{"compound": "Ru(0001) with one hcp-bound O atom per four top-layer Ru atoms (2×2 periodicity)", "system": "Cl atom (bonded to 3 Ru of the surface) of reacted SiHCl3 (split into Cl2Si (on O and Ru), H (on Ru) and Cl (on Ru)), coverage 0.99 per nm²", "method": "r²SCAN on r²SCAN+rVV10 geometries", "remark": "other products may be lower", "Bader charge of Cl (ground state) [e]": -0.42, "Bader charge of Cl (with the core hole, counting its charge) [e]": 0.00, "adsorbate's gain of Bader electrons with the core hole (which overstates the charge transfer)": 0.64}
{"compound": "pristine (0001) facet of α-phase Al2O3", "system": "Cl atom (bonded to Al of the surface) of reacted SiCl4 (split into Cl3Si (on Al and O) and Cl (on Al)), coverage 0.73 per nm²", "method": "r²SCAN on r²SCAN+rVV10 geometries", "remark": "other products may be lower", "Bader charge of Cl (ground state) [e]": -0.84, "Bader charge of Cl (with the core hole, counting its charge) [e]": 0.03, "adsorbate's gain of Bader electrons with the core hole (which overstates the charge transfer)": 0.13}